{"formula": "Ni4FePt3", "sg": "I4/mmm", "xc": "MACE-MPA-0 (machine-learned potential)", "bulk modulus B0 [GPa]": 224}
{"formula": "Li3InGa", "sg": "R3m", "xc": "PET-OMAD-S (machine-learned potential)", "Voigt–Reuss–Hill shear modulus [GPa]": 25.35, "Hill Young's modulus EH [GPa]": 61.41, "C11 [GPa]": 86.31, "C12 [GPa]": 17.60, "C13 [GPa]": 6.61, "C33 [GPa]": 85.10}
{"formula": "ordered SnS1.5Se0.5", "sg": "Pmc21", "xc": "HSE03", "calculated E_gap [eV]": 1.25}
{"formula": "Al3GaSb4", "sg": "P-43m", "xc": "DFT-LDA", "average volume per atom [Å3/atom]": 28.2}
{"formula": "W2MoSi6", "sg": "C2/m", "case": "(100) surface, 11.8 Å film", "xc": "DFT-LDA", "WF [eV]": 4.85}
{"formula": "TiWAs2", "sg": "Imm2", "case": "neutral arsenic monovacancy (next to 2 Ti and 4 W), under +1% of biaxial strain in the (010) plane ({100} on the underlying tetragonal axes), 36-atom cell", "xc": "GGA-PBEsol", "mean radial shift ⟨Δr⟩ of the defect's first neighbours (negative if inward) [Å]": 0.000, "maximum host-atom displacement [Å]": 0.059}
{"formula": "WSSe", "sg": "Cm", "case": "ultrathin sheet, 2 layers", "xc": "DFT-LDA", "remark": "doubtful", "valence band maximum below the vacuum level [eV]": 5.36}
{"formula": "GST124 (GeSb2Te4)", "sg": "R-3m", "case": "(10-11)-oriented surface, 3.7 Å film", "xc": "GGA-PBEsol", "surface energy [J m-2]": 0.43}
{"formula": "KCd4P3", "sg": "R-3m", "case": "neutral phosphorus monovacancy (4-fold site), under -3% of biaxial strain in the (0001) plane, 32-atom cell, from the pure elements", "xc": "PET-OMat-S+D3(BJ) (machine-learned potential)", "formation energy [eV]": 0.97}
{"formula": "Tl3GaAl4", "sg": "R-3m", "xc": "GGA-PBE", "remark": "doubtful: it includes the strain energy of another functional's geometry", "ΔE_mix vs. R-3m GaAl and R-3m TlAl [meV atom⁻¹]": 42.34}
{"formula": "Ru4Co2CuNiAl4", "sg": "C2/m", "xc": "SevenNet-l3i5 (machine-learned potential)", "S-wave velocity of the polycrystalline material [km/s]": 2.792, "elastic Debye temperature θD [K]": 400.7}
{"formula": "ordered Zr0.4Ti0.6N", "sg": "R-3m", "case": "phosphorus replacing nitrogen (site 3 of 3), 20% P", "xc": "PW91", "electronic density of states near the Fermi level (within about 0.4 eV) [states/eV per atom]": 0.447}
{"formula": "ordered SnSe0.5Te0.5", "sg": "R-3m", "case": "(11-20)-oriented surface, 4.3 Å film", "xc": "HSEsol", "valence band maximum below the vacuum level [eV]": 5.14}
{"formula": "MoSSe", "sg": "Pnma", "case": "ultrathin sheet, 4 layers", "xc": "r²SCAN+D3(BJ)", "mean nearest-neighbor separation [Å]": 2.440, "z_max − z_min of the atomic positions [Å]": 22.70, "average interlayer distance d [Å]": 6.429}
{"formula": "TiW2", "sg": "Fmmm", "case": "(100)-oriented surface, 6.3 Å film", "xc": "PET-OMAD-S (machine-learned potential)", "surface energy [J m-2]": 3.35}
{"formula": "CrB-type calcium monosilicide", "case": "(100)-oriented surface, 4.5 Å film", "xc": "GGA-PBEsol", "electronic density of states near the Fermi level (within about 0.2 eV) [states/eV per atom]": 1.173}
{"formula": "BiSb3SeTe5", "sg": "Cm", "case": "iodine replacing selenium, 1 in 4", "xc": "PBE+D3", "remark": "doubtful: it includes the strain energy of another functional's geometry", "substitution energy [eV]": 0.46}
{"formula": "SnGe2SeTe2", "sg": "P3m1", "case": "chlorine replacing selenium, 1 in 4", "xc": "GGA-PBE", "calculated largest gap near EF [eV]": 0.531, "calculated E_LUMO − E_HOMO [eV]": 0.000}
{"formula": "ordered W0.5Mo0.5Si2", "sg": "C2/m", "case": "(100)-oriented surface, 8.1 Å film", "xc": "GGA-PBEsol", "mean nearest-neighbor separation [Å]": 2.547, "film thickness measured between the outermost atomic centers [Å]": 6.187, "shortest interatomic distance d_min [Å]": 2.515}
{"formula": "NaYF4", "sg": "R-3m", "case": "(11-20) surface, 5.7 Å film", "xc": "DFT-LDA", "valence band maximum below the vacuum level [eV]": 7.96}
{"formula": "GeSi4C", "sg": "P3m1", "case": "neutral carbon interstitial, 24-atom cell", "xc": "r²SCAN", "maximum host-atom displacement [Å]": 0.640}
{"formula": "ZnHfO3", "sg": "R3c", "xc": "GGA-PBEsol", "C33 [GPa]": 258.9, "C44 [GPa]": 80.14, "Poisson's ratio (Voigt–Reuss–Hill average)": 0.316, "longitudinal wave speed cL in a polycrystal [km/s]": 5.891, "S-wave velocity of the polycrystalline material [km/s]": 3.056, "elastic Debye temperature θD [K]": 452.3}
{"formula": "In4AlSb5", "sg": "R3m", "xc": "PET-OMat-S (machine-learned potential)", "remark": "without LO-TO splitting", "highest phonon wavenumber at q = 0 (without LO–TO splitting) [1/cm]": 293}
{"formula": "Cs4Sn3PbI12", "sg": "Im-3m", "xc": "optB88-vdW", "harmonic mean of the directional hole effective masses [m_e]": 0.086}